Calculated properties

BaSrO2 [R-3m]
functional: HSE06 hybrid DFT
E_form: -2.64 eV atom⁻¹

Pd3Ag5 [No. 65]
functional: r2SCAN meta-GGA
E_form: -0.07 eV atom⁻¹

NaCu23Ta8Se32 [No. 111]
functional: r2SCANh
E_form: -0.67 eV atom⁻¹

Gd2ZrO5 [No. 63]
functional: HSE06 hybrid DFT
E_form: -3.57 eV atom⁻¹

Mg4Cd11SnTe16 [No. 121]
functional: HSEsol
E_form: -0.61 eV atom⁻¹

Cu2HgSiTe2S2 [No. 5]
functional: r2SCAN meta-GGA
E_form: -0.29 eV atom⁻¹

Mg2NbN3 [C2/c]
functional: r2SCAN meta-GGA
E_form: -1.22 eV atom⁻¹

La2Rh3Ge [R-3m]
functional: r2SCAN meta-GGA
E_form: -0.88 eV atom⁻¹